Task: estimate the r2SCAN+rVV10 result for H₂O on β-Si₃N₄(0001) with 6.0 Cl and 6.0 NH per nm² (molecular adsorption, coverage 0.67 nm⁻²) (remark: at best metastable, as a reacted form is lower in r2SCAN+rVV10).
Answer: shortest nonbonded distance from H of the adsorbed species to Cl of the substrate surface 2.75 Å and largest Δr(O–H) upon adsorption 0.002 Å

Task: estimate the r2SCAN+rVV10 result for CoCp2 adsorbed on Si0.5Ge0.5(100)-(2×1), with one Cl on each dimer atom (molecular adsorption, coverage 0.82 nm⁻²) (remark: the gap nearly closes, so it's sensitive to the cell and method; one random arrangement of the alloy).
Answer: shortest nonbonded distance from H of the adsorbed species to Cl of the substrate surface 2.84 Å, largest Δr(Co–C) upon adsorption -0.058 Å and largest adsorption-induced change in C-C bond length -0.012 Å